{"formula": "CsKLuInCl6", "sg": "R3", "xc": "PBEsol", "remark": "without LO-TO splitting", "ω_max(Γ) [cm⁻¹]": 270}